Simulation summary

When a neutral Cl monovacancy in CaCH2O3Cl (C2/m) (32-atom cell, from the pure elements) is calculated with PBE+D3(BJ) (remark: doubtful: it includes the strain energy of another functional's geometry), the formation energy E_f is 4.0 eV. We ran r²SCAN on a neutral Al vacancy (next to 9 Al and 3 Cu) in TaCuAl10 (P-1) (36-atom cell, from the pure elements) (remark: doubtful: it includes the strain energy of another functional's geometry) and found that its formation energy E_f is 0.2 eV. When a neutral S monovacancy (next to 3 W) in NbWS4 (P-6m2) (24-atom cell, from the pure elements) is calculated with PBE+D3(BJ), the formation energy E_f is 3.8 eV. When a neutral Cd-on-Sc antisite in ScCdAlO4 (R3m) (28-atom cell, from the pure elements) is calculated with GGA-PBE (remark: doubtful: it includes the strain energy of another functional's geometry), the formation energy E_f is 8.1 eV. When neutral antisite Si on the Ti sublattice in Ti2SiGe (C2/m) (28-atom cell, from the pure elements) is calculated with r2SCAN+rVV10 (remark: doubtful: it includes the strain energy of another functional's geometry), the formation energy E_f is 1.7 eV. When a neutral Li monovacancy in LiNbSO (Pmm2) (32-atom cell, from the pure elements) is calculated with GGA-PBE, the formation energy E_f is 1.2 eV. We ran GGA-PBE on a neutral S vacancy (site 1 of 3) in HfZrS3Se (P3m1) (24-atom cell, from the pure elements) (remark: doubtful: it includes the strain energy of another functional's geometry) and found that its formation energy E_f is 4.1 eV. When a neutral Ga monovacancy (next to 4 P) in Ga2AlP2As (P3m1) (24-atom cell, from the pure elements) is calculated with GGA-PBE (remark: doubtful: it includes the strain energy of another functional's geometry), the formation energy E_f is 3.8 eV.